We ran r2SCAN+rVV10 on the reaction O-H* + Hf(MeCp)2Me(OMe) → O-Hf(MeCp)2(OMe)* + CH4 (Hf(MeCp)2Me(OMe) = methoxo(methyl)bis(methylcyclopentadienyl)hafnium) at a full inhibitor layer of bis(dimethylamino)dimethylsilane (bound by SiMe2(NMe2)2 + H* → SiC4H12N* + C2H7N; 2.1 per nm²), less one molecule per cell, on a-SiO$_{2}$ with an OH site density of 4.1 sites/nm² (1.45 nm² cell) (remark: one patch of a glass that a learned potential made; the reference layer relaxed to a lower form; the slab has a lower form) and found that its transition-state Bader charge of the reacting O atom is -1.50 e, its transition-state Bader charge of the reacting H atom is 0.54 e, its transition-state Bader charge of the reacting Hf atom is 2.33 e and its transition-state Bader charge of the reacting C atom is -0.49 e.
When the reaction O-H* + MoF6 → O-MoF5* + HF at a full inhibitor layer of (dimethylamino)trimethylsilane (bound by SiMe3(NMe2) + H* → SiC3H9* + C2H7N; 2.7 per nm²), less one molecule per cell, on a-Al$_{2}$O$_{3}$ with an OH site density of 7.2 sites/nm² (1.11 nm² cell) is calculated with r2SCAN+rVV10 (remark: one patch of a glass that a learned potential made; the slab has a lower form), the transition-state Bader charge of the reacting O atom is -1.21 e, the transition-state Bader charge of the reacting H atom is 0.68 e, the transition-state Bader charge of the reacting Mo atom is 3.13 e and the transition-state Bader charge of the reacting F atom is -0.68 e.
When the reaction O-H* + HfCl4 → O-HfCl3* + HCl at a full inhibitor layer of butylphosphonic acid (bound by BuPO3H2 + OH* → PC4H10O3* + H2O; 3.3 per nm²), less one molecule per cell, on amorphous HfO2 with 6.7 OH per nm² (1.19 nm² cell) is calculated with r2SCAN+rVV10 (remark: an unconfirmed saddle; one patch of a glass that a learned potential made), the transition-state Bader charge of the reacting O atom is -1.30 e, the transition-state Bader charge of the reacting H atom is 0.37 e, the transition-state Bader charge of the reacting Hf atom is 2.64 e and the transition-state Bader charge of the reacting Cl atom is -0.38 e.